First-principles data

DFT-LDA gives an α-phase In2Se3 monolayer (at -4% biaxial strain, in a form with sixfold metals and the middle anion moved along a lattice vector, on the polar form's lattice) (remark: not checked against measurements) an energy relative to the polar form of -122.22 meV per 5-atom cell.